{"compound": "LiSb2F7", "space_group": "Pnma, No. 62", "method": "r²SCAN+rVV10", "hole density of states mass [m_e]": 7.6, "effective density of valence states at 300 K [per cm³]": 5.2e+20, "distance to the next valence band [eV]": 0.00}
{"compound": "CuC12N4H8Br2", "space_group": "P-1, No. 2", "method": "r²SCAN+rVV10", "energy above hull [meV/atom]": 305, "cohesive energy [eV/atom]": 5.06, "density [g/cm³]": 2.29}
{"compound": "Sn4V6Zr", "space_group": "R-3m, No. 166", "method": "r2SCAN", "plasma frequency [eV]": 2.16, "rms Fermi velocity [×10⁵ m/s]": 2.67, "resistivity times mean free path [×10⁻¹⁶ Ω m²]": 30.2, "lowest plasma frequency [eV]": 1.52, "highest plasma frequency [eV]": 2.42, "resistivity times mean free path along best axis [×10⁻¹⁶ Ω m²]": 24.7}
{"compound": "La2CoAu", "space_group": "R-3m", "method": "r2SCAN", "reflectance (450 nm) [%]": 62, "reflectance (550 nm) [%]": 65, "reflectance (633 nm) [%]": 62, "reflectance (650 nm) [%]": 63}
{"compound": "Sn6SeS5", "space_group": "C2/m, No. 12", "method": "HSE06", "calculated band gap [eV]": 0.00}
{"compound": "Zn2Pu", "space_group": "Fd-3m, No. 227", "method": "r2SCAN", "largest spin moment within a sphere [μB]": 5.19}
{"compound": "Mn2NiO4", "space_group": "Fdd2, No. 43", "method": "r²SCAN+U", "calculated band gap [eV]": 1.49}
{"compound": "Ga2Ag5Ca", "space_group": "Immm, No. 71", "method": "r2SCAN", "absorption of a small sphere in water (400 to 700 nm) [μm²/μm³]": 30, "absorption of a small sphere in water (700 to 1350 nm) [μm²/μm³]": 3.5}
{"compound": "RbAg2PSeS3", "space_group": "Cm", "method": "HSE06", "calculated least direct gap [eV]": 2.66, "calculated band gap with spin-orbit coupling [eV]": 2.04}
{"compound": "AuAgCuMg", "space_group": "F-43m, No. 216", "method": "r2SCAN", "states at the Fermi level per eV per atom of its element (Cu 3d)": 0.086, "states at the Fermi level per eV per atom of its element (Ag 4d)": 0.034, "states at the Fermi level per eV per atom of its element (Au 5d)": 0.056}
{"compound": "tetragonal trirutile Ta2CrO6", "method": "r²SCAN+U", "log moment slope with log volume": 0.21, "hydrostatic bulk modulus [GPa]": 166}
{"compound": "Al5Ga", "space_group": "P-3m1, No. 164", "method": "r2SCAN", "mean Bader charge (Ga) [e]": -0.52, "mean Bader charge (Al) [e]": 0.10}